DFT (PBE) predicts that a (110)-oriented surface of β-yttrium pyrosilicate (film thickness 5.4 Å) has an electron affinity χ of 2.4 eV.

LAK gives a (11-20)-oriented surface of ordered Cd0.4Zn0.6S0.6Se0.4 (space group R3m) (film thickness 7.9 Å) an electron affinity χ of 3.6 eV.

rev-vdW-DF2 gives a 2D form of ordered Hf0.5Ti0.5SSe (space group Pm) (thickness of 2 layers) (remark: doubtful) an electron affinity χ of 5.8 eV.

DFT (PBEsol) gives a (110)-oriented surface of PbSnTe2 (space group P4/mmm) (film thickness 9.6 Å) an electron affinity χ of 3.9 eV.

HSE06+D3(BJ) predicts that a (001)-oriented surface of monoclinic hafnia (space group P21/c) (film thickness 13.2 Å) has an electron affinity χ of 2.8 eV. In the lab, HfO2 (phase not stated) shows an electron affinity of 2.7 eV.

DFT-LDA predicts that a (110)-oriented surface of cubic lanthanum trihydride (film thickness 5.9 Å) has an electron affinity χ of 2.0 eV.

DFT (PBE) gives a sheet of GeSe (under +0.75% of biaxial strain in its plane) an electron affinity χ of 4.5 eV.

HSE06+D4 gives a (101)-oriented surface of defect stannite zinc thiogallate (film thickness 4.6 Å) an electron affinity χ of 3.9 eV.

PBE+D3(BJ) gives a sheet of NbSe2Br2 (space group P-1) (2 layers) an electron affinity χ of 4.2 eV.

HSE06@PBE gives a (100)-oriented surface of BiSbSe3 (space group Pnma) (film thickness 17.4 Å) an electron affinity χ of 4.1 eV.

WC gives a (010)-oriented surface of LiCoF4 (space group P21/c) (film thickness 9.6 Å) (remark: not the ground state) an electron affinity χ of 7.5 eV.

DFT (r2SCAN) predicts that a (100)-oriented surface of Y2Si3N4O3 melilite (film thickness 7.6 Å) has an electron affinity χ of 2.8 eV.

PBE+D3(BJ) gives a 2D form of portlandite (CaH2O2) (thickness 1 layer) an electron affinity χ of 1.3 eV.

DFT (PBEsol) gives a 2D form of ordered Hf0.25Zr0.5Ti0.25S2 an electron affinity χ of 5.5 eV.

DFT (PBEsol) gives a 2D form of PbTiBr6 (space group R3) (thickness of 4 layers) (remark: doubtful) an electron affinity χ of 5.7 eV.

HSE06@PBE gives a 2D form of antimony tribromide (SbBr3) (space group C2/m) (thickness 1 layer) an electron affinity χ of 3.9 eV.

DFT-LDA predicts that a 2D form of germanium phosphide (GeP) (space group C2/m) (thickness of 2 layers) has an electron affinity χ of 4.3 eV.

DFT (PBE) predicts that a 2D form of BiSc3Se2Te4 (remark: doubtful) has an electron affinity χ of 5.0 eV.

r2SCAN+rVV10 gives a 2D form of PbGeO2 (space group Pc) (thickness of 2 layers) an electron affinity χ of 2.5 eV.

DFT-LDA gives the (010) surface of Li2ScBiS4 (space group C2/m) (9.4 Å film) an electron affinity χ of 4.0 eV.

HSE06@PBE predicts that a 2D form of ZrSSe (space group P3m1) (thickness of 2 layers) (remark: doubtful) has an electron affinity χ of 4.9 eV.

DFT (PBE) predicts that a (010)-oriented surface of shcherbinaite (vanadium(V) oxide) (film thickness 17.3 Å) has an electron affinity χ of 5.6 eV. When V2O5 (Pmmn) is measured, the electron affinity is 6.46 eV.

PBE+D3(BJ) predicts that a sheet of AsSbSeTe2 (space group R3m) (2 layers) has an electron affinity χ of 4.2 eV.

PBE+D3 gives the (010) surface of Al2PAs (space group Cm) (7.9 Å film) an electron affinity χ of 4.1 eV.

DFT-LDA gives a 2D form of silicon disulfide (SiS2) (space group P42/nmc) (thickness 1 layer) an electron affinity χ of 4.2 eV.

DFT (PBEsol) gives a (010)-oriented surface of GeSiC (space group Imm2) (film thickness 3.4 Å) an electron affinity χ of 3.7 eV.

DFT (PBE) gives a (10-10)-oriented surface of h-BN-type magnesium oxide (film thickness 9.1 Å) an electron affinity χ of 2.3 eV. In experiments on MgO (Fm-3m), the electron affinity is 1 eV.

hybrid DFT (HSE06) predicts that a (110)-oriented surface of rock-salt cesium fluoride (space group Fm-3m) (film thickness 8.5 Å) has an electron affinity χ of 0.8 eV.

HSE06@PBE predicts that a (100)-oriented surface of monoclinic InGaO3 (space group C2/m) (film thickness 12.7 Å) has an electron affinity χ of 4.5 eV.

HSEsol predicts that a (11-20)-oriented surface of wurtzite indium nitride (space group P63mc) (film thickness 9.0 Å) has an electron affinity χ of 4.9 eV. In experiments on InN (P63mc), the electron affinity is 5.8 eV.

hybrid DFT (HSE06) predicts that a (0001)-oriented surface of 4H-germanium (H-terminated 20.0 Å slab) has an electron affinity χ of 4.0 eV.

RPBE+D3 predicts that a (0001)-oriented surface of low quartz (silica) (film thickness 7.3 Å) has an electron affinity χ of 4.6 eV. Experimentally, SiO2 (phase not stated) has an electron affinity of 0.9 eV.